With r2SCAN+rVV10, we obtain for alpha-SeTi2 a mean ε2 of the transitions between bands from 800 to 2500 nm of 38.1, a mean absorption of a small sphere in water from 700 to 1350 nm of 4.9 μm² per μm³ and a mean absorption of a small sphere in water from 400 to 700 nm of 15.1 μm² per μm³.
Calculations on triclinic Al11Mn4 with DFT-r2SCAN yield a mean ε2 of the transitions between bands from 800 to 2500 nm of 28.0, a mean absorption of a small sphere in water from 700 to 1350 nm of 3.6 μm² per μm³ and a mean absorption of a small sphere in water from 400 to 700 nm of 9.1 μm² per μm³.
Calculations on B4Mn2Mo (space group Immm) with DFT-r2SCAN yield a mean ε2 of the transitions between bands from 800 to 2500 nm of 33.3, a mean absorption of a small sphere in water from 700 to 1350 nm of 5.0 μm² per μm³ and a mean absorption of a small sphere in water from 400 to 700 nm of 13.4 μm² per μm³.
Calculations on CaBe2Ge2-type As2Ni2Pr with DFT-r2SCAN yield a mean ε2 of the transitions between bands from 800 to 2500 nm of 33.9, a mean absorption of a small sphere in water from 700 to 1350 nm of 7.0 μm² per μm³ and a mean absorption of a small sphere in water from 400 to 700 nm of 16.6 μm² per μm³.